Calculated properties

Ca7TiIr16O48 (space group C2/m) by r2SCAN => D_calc 7.74 g/cm³, energy above the convex hull of competing phases 56 meV atom⁻¹, cohesive energy E_c 5.15 eV/atom